Calculated properties

[r²SCAN on HSE06 geometries] OZn, V_Zn-Si_Zn pair, charge +1, spin 1/2, about C1 symmetry, nucleus: Zn with 4 O at 1.93 to 2.01 Å, 2.01 Å from the atom with the most spin: eQV_zz/h (⁶⁷Zn) = 11.4 MHz, ∫(ρ↑ − ρ↓) dV over the atom's Voronoi cell = 0.015 electrons